DFT results

- rhombohedral MnRuH3 (space group R-3c): DFT-r2SCAN atomic volume 7.9 Å³ per atom